W2Mo [Cmcm], (001) biaxial strain, ε = +1.6% / DFT-r2SCAN / maximum first-shell Mo–neighbour separation r_max 2.786 Å / relative change in the (001) interplanar spacing -1.350 %
Ba2IrHgN [P4/mmm] / DFT (LDA) / bulk elastic modulus 75 GPa
Pt2Tl3 [P-3m1] / DFT-r2SCAN / density 14.92 g/cm³ / mean nearest-neighbour (NN) spacing 2.805 Å / a-axis length 4.794 Å / c-axis lattice parameter 5.608 Å / average distance from the Tl site to the atoms in its nearest-neighbour shell 3.081 Å
Ti3S2Se2Te2 [P3m1] / rev-vdW-DF2 / calculated band gap Eg 0.0 eV
Ca2Ag2Ni7Au [Pm] / DFT-r2SCAN / DOS within ~0.4 eV of EF 0.977 states/eV per atom
CaAuZn2Ga [I4mm], using the SrAuZn2Ga cell parameters / rev-vdW-DF2 / DOS within ~0.2 eV of EF 0.477 states/eV per atom
NiMo [Pm-3m] / mBEEF / ΔEf 0.3 eV atom⁻¹
ordered Zn0.5Cd0.5GePAs [C2], +4.5% shear deformation between [010] and [100] / DFT-r2SCAN / mh* (harmonic average over directions) 0.153 mₑ / elastic strain energy 7.787 meV/atom / shear component of the stress tensor 2.457 GPa
VReFe4 [F-43m] / SCAN (remark: doubtful) / DOS within ~0.2 eV of EF 1.138 states/eV per atom / electron spin polarization in an energy window around EF -28.21 % / largest atomic spin magnetic moment 2.369 μB
Sn3SSeTe [C2/m], C2 configuration, 57% heteroatomic pairs / DFT-PBEsol (remark: doubtful: it relaxed to a cell whose proportions differ from the given one's by over 8%) / calculated band gap Eg 0.0 eV
keatite (silicon dioxide), +0.75% [001] uniaxial strain / DFT-r2SCAN / average electron effective mass 0.53 mₑ [experimental value: SiO2 (amorphous): electron mass = 0.5 m_e (film, tunnelling effective mass, thermally grown thin oxide, Fowler-Nordheim tunnelling)]
barium hexafluoroiridate(IV) (BaIrF6) [R-3m], +1.5% [11-20] uniaxial strain / DFT-r2SCAN / DOS within ~0.2 eV of EF 0.700 states/eV per atom / electron spin polarization in an energy window around EF -99.96 % / largest atomic spin magnetic moment 0.722 μB / σ (uniaxial, tension positive) 0.835 GPa
strontium zirconium oxide (SrZrO3) [Cmcm], +5.4% shear deformation between [100] and [001] / DFT-PBEsol / elastic strain energy 10.41 meV/atom / shear component of the stress tensor 4.481 GPa
CoNi5Si3 [I-4m2], using the CoPt5Si3 cell parameters / DFT (LDA) / DOS within ~0.2 eV of EF 0.622 states/eV per atom
Co3Ge [P63/mmc] / r2SCAN+rVV10 / average volume per atom 11 Å³/atom
LaPtPdIn2 [P4/nmm] / PET-OMat-S (machine-learned potential) / ΔEf -0.7 eV atom⁻¹